DFT results

| formula | symmetry | system | method | electron affinity χ [eV] |
|---|---|---|---|---|
| NaSi2 | P4132 | (001) surface, 6.4 Å film | HSE06 | 3.8 |
| GaAlN2(11-20) | P3m1 | 7.9 Å film | PBE | 3.7 |
| Sc3In2N5(110) | I4/mmm | 9.1 Å film | LDA | 3.8 |
| Hf3Se5S | P31m | 2D slab, 1 layer | PBE0@PBE | 4.2 |